DFT results

SiH3(NMe2) adsorbed on AlN(0001), with three F for every four top Al atoms, coverage 1.00 per nm², intact / r2SCAN+rVV10 (remark: not checked against measurements; the slab has an unscreened polarization field; a bond of the surface opens) / adsorption energy E_ads (negative = exothermic) -2.20 eV
2H-tungsten(IV) sulfide (space group #194), C on the S site, 2H structure, cell fixed at measured values, net charge -1, local symmetry C_3v / PBEsol / mean C–W distance (defect C to 3 W neighbours) 2.040 Å